First-principles data

- trigonal Ge$_2$As$_2$Te$_5$ (0001)/ferroelectric orthorhombic ZrO$_2$ (100) interface: r2SCAN+rVV10 interfacial work of separation 0.37 J/m^2, minimum atom–atom distance between film and substrate 3.08 angstrom, interface dipole barrier -0.42 eV
- cubic LaRu$_2$ (111)/cubic Cu$_3$Au (111) interface: r2SCAN+rVV10 interfacial work of separation 2.62 J/m^2, minimum atom–atom distance between film and substrate 2.68 angstrom, Φ(LaRu$_2$) − Φ(Cu$_3$Au) -2.23 eV